Crystal  System  Method  Remark  Result
Ti(NH$_{3}$)(ads) → Ti(NH$_{2}$)(ads) + H(ads) on TiN(100) with mixed N/Ti termination  -  optB88-vdW//rev-vdW-DF2  this method puts whole depositions too far uphill  energy of reaction with all species adsorbed separately -0.49 eV
reaction Ni(dmap)* → Ni* + dmap* on Si-terminated NiSi2(111)  dmap: 1-dimethylamino-2-propoxide  optB88-vdW//rev-vdW-DF2  this method puts whole depositions too far uphill  energy of reaction with all species adsorbed separately 0.18 eV
glassy Ta$_{2}$O$_{5}$  reaction Ta-O + H2O → Ta-OH + H-O of one molecule with one Ta-O bond, representative scissile bond of 1.81 Å, attacked Ta center 5-fold coordinated by O, departing O 2-fold by Ta with a bond angle of 141°  r2SCAN on r2SCAN+rVV10 geometries  the same calculation in r2SCAN+rVV10 missed its lab check on reaction energies; a learned potential made the glass; the search is unsure in glasses with a metal; the attacked bond doesn't fully break  reaction energy relative to the gas-phase molecule and the pristine glass (negative = exothermic) 0.21 eV
dissociation step *CH$_{2}$NH$_{2}$ → *CH$_{2}$ + *NH$_{2}$ on the (110) facet of W  -  RPBE//rev-vdW-DF2  not checked against measurements  energy of reaction with all species adsorbed separately -1.01 eV
TaCl$_{4}$* → TaCl$_{3}$* + Cl* on the Al-terminated Al$_{3}$Ta(110) surface  -  r2SCAN+rVV10//rev-vdW-DF2  this method puts whole depositions too far uphill; the program warned about an electronic state  energy of reaction with all species adsorbed separately 0.26 eV
clean Mo(110) surface  reaction [CH3S]* + MoO2Cl2 → Cl* + [CH3S]MoO2Cl at a full inhibitor layer of methanethiol (bound by MeSH → CH3S* + ½ H2; 7.8 per nm²), less one molecule per cell,, supercell area of 1.54 nm²  r2SCAN+rVV10  not checked against measurements  reaction energy from the separated reactants to the separated products 0.61 eV
clean Ru(0001) surface  reaction MoO2Cl2 → MoO2Cl* + Cl* at a full inhibitor layer of butylphosphonic acid (bound by BuPO3H2 → PC4H10O3* + ½ H2; 5.7 per nm²), supercell area of 1.57 nm²  r2SCAN+rVV10  not checked against measurements; includes a rearrangement of the surface; the inhibitors move aside, over an unknown barrier; the reference layer relaxed to a lower form  ΔE$_{r}$ for forming the adsorbed products from the non-interacting reactants -0.52 eV
stepped (000$\bar{1}$) surface of 4H-SiC (bilayer step height), all other surface sites capped by H  reaction SiH3* + H* → SiH2* + H2(g) (elimination from an adsorbed fragment; the group's H leaves with the other site's H, and its Si atom bonds to that site) at an atom of a step's edge and a top atom bonded to it (Si-SiH3 and C-H), surface supercell of 2.62 nm²  ωB97M-V//r2SCAN+rVV10 with a CCSD(T) cluster correction  not checked against measurements  ΔE to the non-interacting products (reaction energy) 2.18 eV; reaction energy, final state = products on the surface before desorption 2.12 eV; E$_{des}$ (product) 0.06 eV
amorphous Al$_{2}$O$_{3}$ with 7.2×10¹⁴ OH/cm²  reaction O-H* + MoO2Cl2 → O-MoO2Cl* + HCl at a full inhibitor layer of 1,2,4-triazole (bound by triazole + OH* → C2H2N3* + H2O; 2.7 per nm²), supercell area of 1.11 nm²  rev-vdW-DF2//r2SCAN+rVV10  not checked against measurements; one patch of a glass that a learned potential made; the slab has a lower form  ΔE$_{r}$ for forming the adsorbed products from the non-interacting reactants -0.41 eV; reaction energy from the separated reactants to the separated products -0.02 eV
SiCl$_{2}$OC(CH$_{3}$)(CHC(CH$_{3}$)(O))* → acac* + SiCl$_{2}$* on Co/Si-terminated CoSi(100)  acac: acetylacetonate  r2SCAN+rVV10//rev-vdW-DF2  not checked against measurements; the slab's lower magnetic state isn't used  energy of reaction with all species adsorbed separately 0.59 eV
BO(ad) → B(ad) + O(ad) on PtSi(011) (Si termination, b < a < c)  -  r2SCAN+rVV10//rev-vdW-DF2  not checked against measurements; the surface itself rearranges  energy of reaction with all species adsorbed separately 1.47 eV
amorphous SiO2 with 4.1 OH per nm²  reaction [CH3O3S]* + HfCl4 → Cl* + [CH3O3S]HfCl3 at a full inhibitor layer of methanesulfonic acid (bound by MeSO3H + OH* → CH3SO3* + H2O; 3.4 per nm²), less one molecule per cell,, 1.45 nm² cell  HSE06-D3(BJ)//r2SCAN+rVV10  not checked against measurements; one patch of a glass that a learned potential made; the separated products may be too high; the slab has a lower form  reaction energy from the separated reactants to the separated products 0.32 eV
Cu(111) with a terrace Br coverage of 1.1 nm⁻²  etch step *CuBr + *Br → CuBr2(g) (the Cu is an adatom, and takes Br from the terrace), cell area 0.88 nm²  rev-vdW-DF2//r2SCAN+rVV10  not checked against measurements  ΔE$_{r}$ for forming the adsorbed products, before they desorb -0.07 eV
the reaction Mo((CH3)3CNH)((CH3)3CN)(NH3)* → Mo((CH3)3CN)(NH3)* + (CH3)3CNH* on Mo/N-terminated β-Mo2N(001)  -  RPBE//rev-vdW-DF2  this method puts whole depositions too far uphill; the program warned about an electronic state  energy of reaction with all species adsorbed separately 0.87 eV
reaction RhCp(CO)2* + O* → Rh(cyclo[CCHCHCHCH])(CO)2* + OH* on Rh(111)  -  r2SCAN+rVV10//rev-vdW-DF2  this method puts whole depositions too far uphill; a ligand is bound by another atom than usual; the slab's lower magnetic state isn't used  energy of reaction with all species adsorbed separately -0.84 eV
the reaction C2H5* → CH3* + CH2* on Si-terminated hexagonal MoSi2(10-11)  -  RPBE//rev-vdW-DF2  not checked against measurements  energy of reaction with all species adsorbed separately -0.20 eV
the reaction AlH3F* → AlH3* + F* on Al/Ir-terminated IrAl(110)  -  RPBE//rev-vdW-DF2  this method puts whole depositions too far uphill; a bond is so stretched that an adsorbate may be little more than its pieces  energy of reaction with all species adsorbed separately 1.07 eV
SiI$_{2}$CH$_{3}$* → SiICH$_{3}$* + I* on the Si-terminated C54-TiSi$_{2}$(111) surface  -  optB88-vdW//rev-vdW-DF2  not checked against measurements  energy of reaction with all species adsorbed separately -0.16 eV
wurtzite-structure (B4) CoO(0001) with 5.7 bridging OH per nm², standing in for the native oxide of cobalt  reaction [C5H7O2]* + HfCl4 → Cl* + [C5H7O2]HfCl3* at a full inhibitor layer of acetylacetone (enol) (bound by Hacac + OH* → C5H7O2* + H2O; 2.8 per nm²), supercell area of 1.40 nm²  rev-vdW-DF2//r2SCAN+rVV10  not checked against measurements; other bonds change too; this method nearly closes the oxide's gap  ΔE$_{r}$ for forming the adsorbed products from the non-interacting reactants -2.35 eV
elementary step *C$_{2}$H$_{4}$ → *CH$_{2}$CH + *H over Sc/Si-terminated ScSi(010) (lattice parameters ordered c < a < b)  -  RPBE//rev-vdW-DF2  not checked against measurements  energy of reaction with all species adsorbed separately 0.10 eV
silicon (amorphous, hydrogenated, 10 at.% H, cell formula H$_{12}$Si$_{108}$)  reaction Si-Si + H2O → Si-OH + H-Si of one molecule with one Si-Si bond, minimum encountered when sampling such bonds  r2SCAN+rVV10  this method missed its lab check on reaction energies; a learned potential made the glass; some cells of the glass have a lower form; includes a settling of the glass itself  reaction energy relative to the gas-phase molecule and the pristine glass (negative = exothermic) -2.00 eV
reaction Ir(cyclo[C(CHCH3)CHCHCHCH])* → Ir* + cyclo[C(CHCH3)CHCHCHCH]* on Ir(111) precovered with 5.8 O per nm²  A = 1.03 nm²  r2SCAN+rVV10//rev-vdW-DF2  this method puts whole depositions too far uphill  energy of reaction with all species adsorbed separately -0.32 eV
TaBr$_{5}$* → TaBr$_{4}$* + Br* on the Si-terminated TaSi$_{2}$(10$\bar{1}$2) surface  -  r2SCAN+rVV10//rev-vdW-DF2  this method puts whole depositions too far uphill  energy of reaction with all species adsorbed separately -0.95 eV
the reaction Al(CH3)Cl2* → Al(CH3)Cl* + Cl* on Al-terminated Al3Ti(110)  -  optB88-vdW//rev-vdW-DF2  this method puts whole depositions too far uphill  energy of reaction with all species adsorbed separately 0.23 eV